Relaxed structures from a DFT study of WCl6 adsorbed on bare monoclinic HfO2(-111)

They can include metastable forms and reference structures, such as a clean host or a free molecule. Learned potentials proposed many of the starting structures, and made any amorphous part.

A slab (Cl6Hf36O72W), relaxed in r2SCAN+rVV10 with the first 36 atoms held:
115
Lattice="11.8704 0 0 -4.9449 11.0328 0 0 0 30" pbc="T T F"
O 7.925 3.174 5
O 2.319 6.852 5
O -3.286 10.529 5
O 10.59 0.415 5.448
O 4.985 4.093 5.448
O -0.62 7.771 5.448
O 4.385 0.5 5.553
O -1.22 4.177 5.553
O 5.045 7.855 5.553
O 8.164 0.628 5.949
Hf 9.442 2.306 5.904
O 2.559 4.306 5.949
Hf 3.837 5.984 5.904
O -3.046 7.983 5.949
Hf -1.768 9.662 5.904
O 1.771 1.988 6.135
O 8.036 5.665 6.135
O 2.431 9.343 6.135
Hf 3.791 2.556 6.16
Hf -1.815 6.234 6.16
Hf 4.451 9.911 6.16
Hf 6.25 0.095 6.445
Hf 0.579 0.316 6.425
Hf 0.645 3.773 6.445
Hf 6.844 3.994 6.425
Hf 6.91 7.45 6.445
Hf 1.239 7.671 6.425
O 5.826 2.099 6.943
O 0.221 5.776 6.943
O 6.486 9.454 6.943
O -0.571 2.208 7.154
O 5.695 5.886 7.154
O 0.089 9.564 7.154
O 8.513 3.061 7.492
O 2.908 6.738 7.492
O -2.697 10.416 7.492
O 3.732 2.879 8.123
O -1.878 6.539 8.131
O 4.396 10.261 8.137
O 6.643 0.176 8.503
O 1.022 3.852 8.502
O 7.293 7.537 8.495
O 0.23 0.273 8.74
O 6.488 3.939 8.725
O 0.887 7.614 8.729
Hf 5.499 2.017 9.035
Hf -0.119 5.7 9.034
Hf 6.131 9.392 9.044
O 4.227 0.423 9.224
O 4.873 7.789 9.195
Hf -0.295 2.249 9.325
O -1.383 4.101 9.269
Hf 5.982 5.922 9.268
Hf 0.384 9.587 9.273
Hf 8.524 3.525 9.499
Hf 2.933 7.221 9.499
O -1.579 9.016 9.524
Hf -2.664 10.861 9.463
O 9.649 1.679 9.585
O 4.037 5.358 9.556
Hf 2.779 3.778 9.717
Hf -2.846 7.43 9.734
Hf 8.38 0.076 9.78
O 1.785 1.82 10.039
O 8.016 5.507 10.035
O 2.433 9.192 10.04
O 7.241 1.928 10.277
O 1.612 5.591 10.275
O -3.99 9.276 10.273
O 4.51 2.918 10.599
O -1.079 6.596 10.633
O 5.179 10.243 10.667
O 5.989 6.409 11.277
O 0.359 9.934 11.288
O -0.207 2.664 11.392
O 3.188 7.221 11.611
O -2.377 10.914 11.584
O 8.81 3.607 11.66
O 2.435 3.651 11.807
O -3.195 7.357 11.808
O 3.046 11.002 11.864
Hf 1.531 1.671 12.18
Hf 7.631 5.476 12.339
Hf 1.986 5.652 12.334
Hf -3.618 9.342 12.331
Hf 7.599 1.982 12.388
Hf 2.073 9.105 12.359
O 0.265 0.129 12.648
O 5.64 1.423 12.592
Hf 4.465 3.202 12.572
O 6.456 3.781 12.583
Hf -1.143 6.912 12.602
O 0.884 7.421 12.721
Hf 5.132 10.576 12.678
O 0.046 5.097 12.768
O 9.613 1.573 12.921
Hf -1.345 3.535 12.883
Hf 5.046 7.143 12.877
O 6.371 8.816 12.852
Hf -0.516 10.793 12.857
O 3.853 5.267 13.206
O -1.755 8.942 13.212
O 3.294 1.638 13.283
O -2.362 5.413 13.295
O 3.925 8.985 13.311
O 6.563 6.264 13.776
O 0.994 9.963 13.773
Cl 0.681 2.681 14.355
Cl 7.276 1.721 15.014
O 9.807 3.14 14.95
Cl 10.146 0.176 15.511
W 9.261 2.274 16.369
Cl 8.166 4.071 17.205
Cl -0.756 2.517 17.614
Cl 8.188 0.923 17.943
